First-principles data

Crystal & Space group & System & Functional & Electron affinity χ [eV] \\
\hline
Li2AgAsS4 & I-42m & (100) surface, 5.5 Å film & sX-LDA & 3.8 \\